DFT results

Calculations on Al substituting for Si at the coincidence interface of C54 TiSi2(001) with Ru(0001) (solute coverage of one atom per 0.79 nm², 1 surface cells matched to 3, twisted by 29.9°, Ru under 2% and 1.4% strain, shortest axis taken as a and longest as c) with RPBE (remark: not checked against measurements; an idealized interface, with no sites tried inside the Ru) yield an impurity segregation energy at the most favourable site with respect to a substitutional lattice site in bulk TiSi2 (negative = exothermic) of -0.25 eV.

With RPBE, we obtain for TiSi2 (Strukturbericht C54), (131) twin boundary, S on Ti site (one impurity atom per 0.73 nm², a being the shortest cell edge and c the longest) (remark: not checked against measurements; the solute relaxes over 1 Å off that site) an impurity segregation energy at the most favourable site with respect to a substitutional lattice site in bulk TiSi2 (negative = exothermic) of -0.80 eV.

Calculations on Ti substituting for Si at the metastable form of the coincidence interface of C54 TiSi2(001) with N-terminated wurtzite AlN(000-1) (0.79 nm² per antisite atom, 4:9 coincidence of surface unit cells, 0.1° in-plane rotation, strain in AlN of 2.5% and 1.9%, a-axis shortest and c-axis longest) with r2SCAN meta-GGA (remark: not checked against measurements; an idealized interface, with no sites tried inside the AlN; the clean interface may be only metastable) yield an impurity segregation energy at the most favourable site with respect to a substitutional lattice site in bulk TiSi2 (negative = exothermic) of -1.87 eV.

With r2SCAN meta-GGA, we obtain for P substituting for Ti at the coincidence interface of C54 TiSi2(001) with Si-terminated 3C-SiC(111) (substituting on the most compressed Ti site, one solute atom per 0.59 nm², matched at 3:7 surface cells, rotated by 10.7°, SiC strained by 1.6% and 1%, with a the shortest axis and c the longest) (remark: not checked against measurements; an idealized interface, with no sites tried inside the SiC; the two sides sheared, so it depends on the coverage) a segregation energy from substitutional solution in the TiSi2 bulk (negative when the solute is bound) of -1.28 eV.

Calculations on Ti substituting for Si at the coincidence interface of C54 TiSi2(001) with bcc Ta(110) (substituting for Si 2.6 Å from the interface plane, one antisite atom per 1.18 nm², matched at 6:15 surface cells, rotated by 10.7°, Ta strained by 1.6% and 0.2%, with a the shortest axis and c the longest) with r2SCAN meta-GGA (remark: not checked against measurements; an idealized interface, with no sites tried inside the Ta) yield a segregation energy from substitutional solution in the TiSi2 bulk (negative when the solute is bound) of -2.01 eV.

Calculations on B substituting for Si at the coincidence interface of C54 TiSi2(001) with Ta-terminated WC-type TaN(0001) (1 solute atom/1.38 nm², supercell matching 7:19 surface cells, rotation θ = 4.2°, ε(TaN) = -1.2%, -1.8%, with a < b < c) with DFT (PBEsol) (remark: not checked against measurements; an idealized interface, with no sites tried inside the TaN) yield an impurity segregation energy at the most favourable site with respect to a substitutional lattice site in bulk TiSi2 (negative = exothermic) of -1.12 eV.

With r2SCAN meta-GGA, we obtain for Ti substituting for Si at the coherent interface of C54 TiSi2(001) with O-terminated α-quartz SiO2(0001) (substituting on the most compressed Si site, one antisite atom per 0.59 nm², matched at 1:1 surface cells, rotated by 0.1°, SiO2 strained by -2.9% and -3.4%, with a the shortest axis and c the longest) (remark: not checked against measurements; an idealized interface, with no sites tried inside the SiO2; the antisite atom relaxes over 1 Å off that site) a segregation energy from substitutional solution in the TiSi2 bulk (negative when the solute is bound) of -2.28 eV.

With DFT (PBEsol), we obtain for Si substituting for Ti at the coincidence interface of C54 TiSi2(001) with Ti-terminated TiN(111) (1.38 nm² per antisite atom, 7:19 coincidence of surface unit cells, 4.2° in-plane rotation, strain in TiN of -3.1% and -3.6%, a-axis shortest and c-axis longest) (remark: not checked against measurements; an idealized interface, with no sites tried inside the TiN; the host has moments that may be an artifact; the interface was relaxed in a higher electronic state) an impurity segregation energy at the most favourable site with respect to a substitutional lattice site in bulk TiSi2 (negative = exothermic) of -3.13 eV.